Formula, Space group, Case, Theory, Remark, Formation energy [eV]
MgY3Ni8, Cm, "neutral Y vacancy (next to 12 Ni and 4 Y), 36-atom cell, from the pure elements", HSE06 hybrid DFT, doubtful: it includes the strain energy of another functional's geometry, 1.06
Ba4AgZn3, Pmm2, "neutral Ag vacancy (VAg), 32-atom supercell, elemental reference states", HSE06 hybrid DFT, doubtful: it includes the strain energy of another functional's geometry, 0.84
Co2In3, P-3m1, "neutral In vacancy (VIn) (11-fold site), 30-atom simulation cell, In-rich chemical potentials", MACE-MPA-0 (machine-learned potential), -, 1.83
Ti4TaRu3Cu2, Cm, "neutral antisite Ta on the Ti sublattice (TaTi) (site 4 of 4), 30-atom supercell, elemental reference states", HSE06 hybrid DFT, doubtful: it includes the strain energy of another functional's geometry, 0.68
InAl4P4As, Imm2, "neutral antisite In on the Al sublattice (InAl) (site 3 of 4), 30-atom supercell, elemental reference states", r2SCAN meta-GGA, -, 0.75
K8Na3Tl13, R-3m, "neutral K vacancy (VK) (12-fold site), 24-atom supercell, elemental reference states", r2SCAN meta-GGA, -, 0.83
WMo3Cu2Al10, Cmmm, "neutral Al-on-Mo antisite (next to 12 Al), 32-atom cell, from the pure elements", HSE06 hybrid DFT, doubtful: it includes the strain energy of another functional's geometry, 2.86
SnGe4S4Se, Cm, "neutral Ge vacancy (VGe) (site 1 of 4), 30-atom supercell, elemental reference states", DFT-LDA, doubtful: it includes the strain energy of another functional's geometry, 0.51
Hf2ZrSe2Te4, P3m1, "neutral Te vacancy (VTe) (site 2 of 4), 36-atom supercell, elemental reference states", HSE06+D3(BJ), doubtful: it includes the strain energy of another functional's geometry, 4.03
ordered Ga0.4Al0.6N, R3m, "neutral N vacancy (VN) (site 1 of 5), 40-atom supercell, elemental reference states", HSE06 hybrid DFT, doubtful: it includes the strain energy of another functional's geometry, 4.20
BaLa2Se3, P-3m1, "neutral antisite Ba on the La sublattice (BaLa), 24-atom supercell, elemental reference states", WC, doubtful: it includes the strain energy of another functional's geometry, -0.16
Sc3PtGa5, P-62m, "neutral antisite Ga on the Sc sublattice (GaSc), 27-atom supercell, elemental reference states", r2SCAN meta-GGA, -, 2.55
Cs2GeSe4, P-1, "neutral Cs vacancy (VCs) (site 1 of 2), 28-atom supercell, elemental reference states", rev-vdW-DF2, -, 3.85
Hf2Pd, Fd-3m, "neutral N at an interstitial site (N(i)), 24-atom simulation cell, Hf-rich chemical potentials", PET-MAD-S 1.6 (machine-learned potential), -, -4.48
ordered Sn0.8Ge0.2Te, C2/m, "neutral antisite Sn on the Te sublattice (SnTe) (site 1 of 3), 30-atom supercell, elemental reference states", rev-vdW-DF2, doubtful: it includes the strain energy of another functional's geometry, 1.18
ordered Ga0.25Al0.75As, I-42m, "neutral As vacancy (VAs), 32-atom supercell, elemental reference states", WC, doubtful: it includes the strain energy of another functional's geometry, 3.67
In7GaSe6S2, P3m1, "neutral S vacancy (site 2 of 2), 48-atom cell, from the pure elements", r2SCAN+D3(BJ), -, 2.92
Sr3Ta2O8, R-3m, "neutral Sr vacancy (VSr) (4-fold site), 52-atom supercell, elemental reference states", r2SCAN meta-GGA, doubtful: the cell's symmetry or starting geometry may have kept it from a lower structure, 9.84
Rb2PdSe2, Immm, "neutral Pd interstitial, 35-atom cell, from the pure elements", rev-vdW-DF2, doubtful: it includes the strain energy of another functional's geometry, 1.47
ZrTi2N, Cmmm, "neutral Zr interstitial (Zr(i)), 36-atom supercell, elemental reference states", TM, doubtful: it includes the strain energy of another functional's geometry, 5.75
Sr4RuFe3O12, P4/mmm, "neutral O interstitial (O(i)), 40-atom supercell, elemental reference states", GGA-PBEsol, "doubtful: the cells may be in different spin or electronic states, so their differences needn't come from the stated change", 3.42
Zr3Ir2RhAl3, P31m, "neutral C interstitial, 27-atom cell, from the pure elements", DFT-LDA, doubtful: it includes the strain energy of another functional's geometry, 0.79
CaF2, Pnma, "neutral N interstitial, 48-atom cell, Ca-rich", GGA-PBEsol, -, 6.59
AgHg2I5, P1, "neutral antisite Hg on the I sublattice (HgI) (site 4 of 5), 32-atom supercell, elemental reference states", r2SCAN meta-GGA, doubtful: it includes the strain energy of another functional's geometry, 1.40
Ba2PdAu3Zn4, P-4m2, "neutral antisite Au on the Zn sublattice (AuZn) (site 3 of 3), 30-atom supercell, elemental reference states", BEEF-vdW, doubtful: it includes the strain energy of another functional's geometry, 0.15
As2SSe2, P-1, "neutral antisite S on the As sublattice (SAs) (next to 3 Se), 50-atom supercell, elemental reference states", HSE06+D3(BJ), doubtful: it includes the strain energy of another functional's geometry, 0.81
Mo3ReS7Te, Pm, "neutral S vacancy (site 6 of 7), 24-atom cell, from the pure elements", r2SCAN+rVV10, -, 3.29
HfZr3SeTe7, Pm, "neutral Te vacancy (VTe) (site 5 of 7), 24-atom supercell, elemental reference states", DFT-LDA, doubtful: it includes the strain energy of another functional's geometry, 3.09
Ba2CuO4, I4/mmm, "neutral H interstitial, 35-atom cell, from the pure elements", r2SCAN meta-GGA, -, -1.48
AgMnTiS4, Imma, "neutral antisite Ti on the Mn sublattice (TiMn), 28-atom supercell, elemental reference states", SevenNet-0 (machine-learned potential), -, -2.41
Cs3YF6, P-1, "neutral F vacancy (site 3 of 3), 30-atom cell, from the pure elements", r2SCAN+rVV10, -, 6.54
Ba2ZnGa4Ge3, P-4m2, "neutral antisite Ge on the Ga sublattice (GeGa) (site 3 of 3), 30-atom supercell, elemental reference states", r2SCAN meta-GGA, -, 0.33